Calculated properties

DFT-r2SCAN predicts that In at the Σ13 (510)[001] symmetric tilt grain boundary in bcc Mo (substituting for Mo 3.0 Å from the boundary plane, one solute atom per 0.76 nm²) (remark: this method missed its lab check) has a segregation energy from a substitutional site in bulk Mo (negative if bound) of 0.08 eV.